Simulation summary

Q: What does DFT-LDA give for FeTaNbO6 (No. 8) (remark: doubtful: it includes the strain energy of another functional's geometry)?
A: The energy of mixing from FeNb2O6 and FeTa2O6 in the C2/m structure is -0.822 meV/atom.